First-principles data

loss of one H atom from adsorbed HCOOH to the Ru(0001) surface, leaving HCOO* and H*, at a CO precoverage of 9.8 per nm², 1.02 nm² of surface per periodic cell by rev-vdW-DF2 (remark: this method missed its lab check on clean surfaces' barriers; any barrier to entering the layer is left out) -> ETS − E(gas-phase reactant) -0.40 eV
the reaction HCl* → Cl* + H* on Mo(110) precovered with 5.3 Cl per nm², 1.12 nm² cell by RPBE//rev-vdW-DF2 (remark: any barrier to entering the layer is left out; the saddle is mainly another motion than the bond's breaking) -> ETS − E(gas-phase reactant) 0.48 eV